Computed values

With r²SCAN+rVV10//rev-vdW-DF2, we obtain for the reaction Rh(EtCp)(cod)* → Rh(cod)* + (EtCp)* on Rh(211) precovered with 11.2 H per nm² (1.78 nm² cell, cod: 1,5-cyclooctadiene) (remark: the same calculation in rev-vdW-DF2 missed its lab check on clean surfaces' barriers; an adsorbate's ring lies on the surface, and has nearly left its metal; the slab's lower magnetic state isn't used) an activation energy (Ea) relative to the adsorbed reactant state of 0.20 eV.
Calculations on the dissociation of adsorbed PF2 into adsorbed PF and F on Pt(111) with r²SCAN+rVV10//rev-vdW-DF2 (remark: the same calculation in rev-vdW-DF2 missed its lab check) yield an activation energy (Ea) relative to the adsorbed reactant state of 1.13 eV.
With RPBE//rev-vdW-DF2, we obtain for the reaction HCHO* → HCO* + H* on Mo(110) precovered with 1.1 PhMe per nm² (1.75 nm² cell) an activation energy (Ea) relative to the adsorbed reactant state of 0.41 eV and a reverse reaction barrier with respect to separately adsorbed products of 0.84 eV.
Calculations on the reaction Ru(PhEt)(chd)* → Ru(PhEt)* + chd* on Ru(0001) precovered with 0.6 PhEt per nm² (1.59 nm² cell, PhEt: ethylbenzene, chd: 1,3-cyclohexadiene) with optB88-vdW//rev-vdW-DF2 (remark: the same calculation in rev-vdW-DF2 missed its lab check on clean surfaces' barriers; the barrier may be too high, as the path starts above the reactants' lowest state; further bonds break past the saddle) yield an activation energy (Ea) relative to the adsorbed reactant state of 3.88 eV and an Ea,app (from the gas-phase reactant) of 2.26 eV.
With rev-vdW-DF2, we obtain for the reaction C2H5* → CH3* + CH2* on Mo/Si-terminated tetragonal MoSi2(110) (remark: this method missed its lab check) an activation energy (Ea) relative to the adsorbed reactant state of 1.43 eV.
With rev-vdW-DF2, we obtain for the reaction Al(C2H5)* → Al* + C2H5* on Al-terminated D023-ZrAl3(110) (remark: this method missed its lab check) an activation energy (Ea) relative to the adsorbed reactant state of 0.77 eV.
Calculations on the reaction Mo((CH3)3CN)2(NH3)* → Mo((CH3)3CN)2(NH2)* + H* on Mo/N-terminated β-Mo2N(001) with r²SCAN+rVV10//rev-vdW-DF2 (remark: the same calculation in rev-vdW-DF2 missed its lab check; the program warned about an electronic state) yield an activation energy (Ea) relative to the adsorbed reactant state of 0.95 eV.
Calculations on the reaction Hf(CH3O)(CH3)* → Hf(CH3O)* + CH3* on Hf/N-terminated HfN(100) with RPBE//rev-vdW-DF2 yield an activation energy (Ea) relative to the adsorbed reactant state of 1.50 eV.
With rev-vdW-DF2, we obtain for the reaction Ru(Me-amd)* → Ru* + Me-amd* on Al/Ru-terminated RuAl(110) (Me-amd: N,N'-dimethylacetamidinate) (remark: this method missed its lab check) an activation energy (Ea) relative to the adsorbed reactant state of 0.67 eV.
With rev-vdW-DF2, we obtain for SiHCl3* → SiCl3* + H* on N-precovered, Si-terminated Mo3Si(110) (11.8 N/nm²) (surface cell area 1.35 nm²) (remark: this method missed its lab check on clean surfaces' barriers; the surface itself rearranges; the layer rearranges into a lower form than its reference; the layer has a lower arrangement that the search missed; counts from the reactant's rearranged layer; may include a further rebuilding of the surface) an activation energy (Ea) relative to the adsorbed reactant state of 0.53 eV.
With r²SCAN+rVV10//rev-vdW-DF2, we obtain for the reaction Ti(NH3)CpCl* → Ti(NH3)(Cp)* + Cl* on N/Ti-terminated TiN(100) (remark: the same calculation in rev-vdW-DF2 missed its lab check; the top lies below the separated reactants or products) an activation energy (Ea) relative to the adsorbed reactant state of 0.75 eV.
Calculations on dissociation of adsorbed Al(CH3) into adsorbed Al and adsorbed CH3 on Al-terminated NiAl(100) with optB88-vdW//rev-vdW-DF2 (remark: the same calculation in rev-vdW-DF2 missed its lab check; only an estimate, as no saddle converged) yield an activation energy (Ea) relative to the adsorbed reactant state of 0.81 eV.
With optB88-vdW//rev-vdW-DF2, we obtain for the reaction Ir(MeCp)(cod)* → Ir(cyclo[CCH2CH2CHCHCH2CH2CH])(MeCp)* + H* on Ir(111) precovered with 3.7 NH per nm² (1.61 nm² cell, cod: 1,5-cyclooctadiene) (remark: the same calculation in rev-vdW-DF2 missed its lab check on clean surfaces' barriers; the layer has a lower arrangement that the search missed; the search may have missed a lower arrangement of the layer) an activation energy (Ea) relative to the adsorbed reactant state of 1.15 eV.
Calculations on the reaction SiH3N(CH3)2* → N(CH3)2* + SiH3* on Ni/Si-terminated NiSi(111) precovered with 3.5 N(CH3)2 per nm² (surface cell area 1.16 nm²) with r²SCAN+rVV10//rev-vdW-DF2 (remark: the same calculation in rev-vdW-DF2 missed its lab check on clean surfaces' barriers; an adsorbed state may be short-lived; the barrier may be far too high, as the path may not begin at the reactant's lowest pose; the layer rearranges into a higher form than its reference, and a lower one may exist; getting through the layer probably has a higher barrier) yield an activation energy (Ea) relative to the adsorbed reactant state of 0.53 eV.
Calculations on the reaction Si2Cl6* → SiCl2SiCl3* + Cl* on Si-terminated NiSi2(111) precovered with 7.8 Cl per nm² (surface cell area 1.15 nm²) with RPBE//rev-vdW-DF2 (remark: the surface itself rearranges; the layer rearranges into a higher form than its reference, and a lower one may exist; the saddle is mainly another motion than the bond's breaking; the reactant is unbound in this method, so this means little) yield an activation energy (Ea) relative to the adsorbed reactant state of 4.44 eV.
With optB88-vdW//rev-vdW-DF2, we obtain for the reaction ScCp3* → ScCp2* + (Cp)* on Al/Sc-terminated Al3Sc(111) precovered with 3.4 C2H5 per nm² (surface cell area 2.03 nm²) (remark: the same calculation in rev-vdW-DF2 missed its lab check on clean surfaces' barriers; the layer rearranges into a higher form than its reference, and a lower one may exist; only an estimate, as no saddle converged) an activation energy (Ea) relative to the adsorbed reactant state of 0.00 eV.
Calculations on the reaction Al(CH3)* → Al* + CH3* on Al/Rh-terminated RhAl(110) precovered with 4.0 Cl per nm² (surface cell area 1.01 nm²) with optB88-vdW//rev-vdW-DF2 (remark: the same calculation in rev-vdW-DF2 missed its lab check on clean surfaces' barriers; the barrier may be too high, as the path starts above the reactants' lowest state) yield an activation energy (Ea) relative to the adsorbed reactant state of 1.78 eV and a change in transition-state energy from the clean surface, with both energies relative to the gas of 0.31 eV.
Calculations on the reaction CoCp(CO)* → Co(Cp)* + CO* on Co(0001) with RPBE//rev-vdW-DF2 yield an activation energy (Ea) relative to the adsorbed reactant state of 0.27 eV.
Calculations on adsorbed CH2OH → adsorbed CHOH + adsorbed H on η2-CuAl(001) with Al/Cu termination, lattice axes labelled so that b < c < a with optB88-vdW//rev-vdW-DF2 (remark: the same calculation in rev-vdW-DF2 missed its lab check) yield an activation energy (Ea) relative to the adsorbed reactant state of 1.72 eV.
With r²SCAN+rVV10//rev-vdW-DF2, we obtain for the reaction SiCl2F2* → SiCl2F* + F* on Ru/Si-terminated CsCl-type RuSi(110) precovered with 12.3 F per nm² (0.97 nm² cell) (remark: the same calculation in rev-vdW-DF2 missed its lab check on clean surfaces' barriers; the surface itself rearranges; the layer rearranges into a lower form than its reference; the layer has a lower arrangement that the search missed; counts from the reactant's rearranged layer; may include a further rebuilding of the surface; only an estimate, as no saddle converged) an activation energy (Ea) relative to the adsorbed reactant state of 2.17 eV.
With r²SCAN+rVV10//rev-vdW-DF2, we obtain for the reaction Co(CO)3(NO)* → Co(CO)3* + NO* on Co/Si-terminated CoSi(100) precovered with 3.4 CO per nm² (1.17 nm² cell) (remark: the same calculation in rev-vdW-DF2 missed its lab check on clean surfaces' barriers; an adsorbed state may be short-lived; it may split as it lands; the barrier may be too high, as the path starts above the reactants' lowest state; the slab's lower magnetic state isn't used) an activation energy (Ea) relative to the adsorbed reactant state of 0.62 eV.
With RPBE//rev-vdW-DF2, we obtain for the reaction BBr2* → BBr* + Br* on W(110) an activation energy (Ea) relative to the adsorbed reactant state of 0.01 eV.
Calculations on the elementary step SiHCl3* → SiCl3* + H* on NbSi2(10-12) (Si termination) with CH3 pre-adsorbed at 7.8 per nm² (surface cell area 1.53 nm²) with RPBE//rev-vdW-DF2 (remark: the surface itself rearranges; the layer rearranges into a higher form than its reference, and a lower one may exist; may include a further rebuilding of the surface; the saddle is mainly another motion than the bond's breaking; the reactant is unbound in this method, so this means little) yield an activation energy (Ea) relative to the adsorbed reactant state of 1.96 eV.
Calculations on the reaction Al(CH3CH(CH2)CH3)(Me-amd)* → Al(Me-amd)* + CH3CH(CH2)CH3* on Al/Cu-terminated θ-CuAl2(101) (Me-amd: N,N'-dimethylacetamidinate) with optB88-vdW//rev-vdW-DF2 (remark: the same calculation in rev-vdW-DF2 missed its lab check) yield an activation energy (Ea) relative to the adsorbed reactant state of 0.69 eV.